Simulation summary

LaAuAl3 (I4mm) was studied in GGA-PBEsol, where its resistivity from phonons at 300 K (in the basal plane) equals 13.48 μΩ cm, its resistivity from phonons at 300 K (along c) equals 16.17 μΩ cm, its electron-phonon coupling constant λ equals 0.208 and its electrons' mean free path at 300 K equals 16.75 nm.

Within HSE06+D3(BJ), PtSe2I6 (P-1) is found to have a calculated band gap of 1.2 eV.

Ca3GaO (Pm-3m) (-0.8% biaxial strain in the (001) plane) was studied in HSE (remark: doubtful), where its lowest optical phonon at the zone centre (negative if imaginary) equals 112.5 cm⁻¹.

Within r²SCAN, In4N3Sb (Pm) is found to have a lowest optical phonon at the zone centre (negative if imaginary) of 40.21 cm⁻¹.

Ti2NbMoN2 (Imm2) was studied in r2SCAN+D3(BJ)+SOC, where its energy of formation equals -1.1 eV per atom.

ordered HgSe0.4Te0.6 (R3m) was studied in Stillinger-Weber (force field), where its bulk modulus equals 46 GPa.

Mg2STe (I-42d) (at 2 GPa) was studied in HSE, where its volume equals 27 Å³ per atom.

Within GGA-PBEsol, CoAl5 (P4/mmm) (remark: without LO-TO splitting) is found to have a top optical phonon of 335 cm⁻¹.

Within HLE17, BeZn4S3Te2 (R3m) is found to have a hole mass (harmonic mean over directions) of 0.395 m_e.

Hg2Mg2Se3Te (P-4m2) (-0.8% biaxial strain in the (100) plane) was studied in HSE, where its calculated smallest direct gap equals 0.972 eV, its energy relative to the unstrained cell equals 0.855 meV/atom and its mean in-plane stress, positive in tension equals -0.586 GPa.

MgBeCd4Se2Te4 (C2) (-1% uniaxial strain parallel to [010]) was studied in GGA-PBEsol (remark: doubtful), where its static permittivity equals 11.

Sr2Cu (I4/mmm) (on the lattice of Sr2Au) was studied in r²SCAN, where its resistivity at 300 K equals 24 μΩ cm.

Within GGA-PBEsol, NiCuAg3 (Cm) is found to have a density of states within about 0.2 eV of the Fermi level of 0.436 states/eV per atom.

ordered Ga0.5Al0.5As (Pmm2) was studied in r²SCAN (remark: without LO-TO splitting), where its top optical phonon equals 378 cm⁻¹.

Within HSE, PbSbO2I (P2_1/m) is found to have an energy of formation of -1.1 eV per atom.

Sc2Te3 (C2/c) (external pressure of 6 GPa) was studied in WC, where its density of states within about 0.2 eV of the Fermi level equals 0.115 states/eV per atom.

ordered Zn2Sn0.5Ge0.5O4 (C2/m) was studied in r2SCAN+D3(BJ), where its mean electron mass equals 0.25 electron masses.

Within r²SCAN, Ba2SrSc (F-43m) is found to have a resistivity at 300 K of 67 μΩ cm.

Within r²SCAN, Li2MnSnSe4 (I-4) ((001) biaxial strain, ε = +3%) is found to have a volume of 26 Å³ per atom.

Within r²SCAN, half-Heusler VFeSb (external pressure of 2.5 GPa) (remark: doubtful; without LO-TO splitting) is found to have a top optical phonon of 289 cm⁻¹.

Within r2SCAN+D3(BJ), In3TeS2 (C2/m) is found to have a hole mass (harmonic mean over directions) of 0.294 m_e, a highest zone-centre vibration of the computed cell of 297.3 cm⁻¹ and an energy of mixing from InTe and InS in the R-3m structure of 12.56 meV/atom.

L10 VIr was studied in HSEsol, where its calculated band gap equals 0.0 eV.

InAuSb2 (Pmm2) (at the lattice parameters of InGaSb2) was studied in HSE (remark: doubtful: the cells may differ in a second way, such as a distortion that only some of them made, so their differences needn't come from the stated change), where its density of states within about 0.2 eV of the Fermi level equals 0.403 states/eV per atom and its mean Fermi velocity equals 10.22 10⁵ m/s.

Within PET-MAD-S 1.6+D3(BJ) (machine-learned potential), ordered AlP0.5As0.5 (P-4m2) ((110) biaxial strain, ε = -3%) is found to have a volume of 21 Å³ per atom.

ZrTaSi (P4/nmm) was studied in HSE (remark: without LO-TO splitting), where its top optical phonon equals 361 cm⁻¹.

ScTiV2P2 (I4mm) (at the lattice parameters of ScZrV2P2) was studied in PBEsol+DMFT, where its largest lasting moment of a d shell in the paramagnet equals 0.155 μB, its largest instantaneous moment of a d shell equals 1.822 μB and its mass enhancement of the quasiparticles equals 1.211.

Within HSE, ZnO (P6_3mc) ((11-20) biaxial strain, ε = +1%) (remark: without LO-TO splitting) is found to have a top optical phonon of 573 cm⁻¹.

Within GGA-PBEsol, Sc3Ti2GaCo6 (Immm) is found to have a calculated band gap of 0.0 eV.

Within r2SCAN+D3(BJ)+SOC, Cu2CdSnSe2S2 (Fmm2) is found to have an energy of mixing from Cu2CdSnSe4 and Cu2CdSnS4 in the I-42m structure of 5.128 meV/atom.

Within HSE, CsSnF2Br (Cm) (-0.75% uniaxial strain parallel to [010]) is found to have a calculated band gap of 3.8 eV.

Within LDA, CaIrSn (P4/nmm) ((001) plane strained biaxially by +3%, remaining dimensions unchanged) is found to have a density of states within about 0.2 eV of the Fermi level of 0.567 states/eV per atom.

Within GGA-PBEsol, Hf2Mo3Pt (R-3m) is found to have a bulk modulus of 218 GPa.